Ca₃NiZn₃ [C2/m] by r2SCAN meta-GGA => theoretical E_g 0.00 eV
Cs₃TmSc₂Te₆ [C2/m] by HSE06 hybrid DFT (remark: 4f levels left out) => theoretical E_g 1.65 eV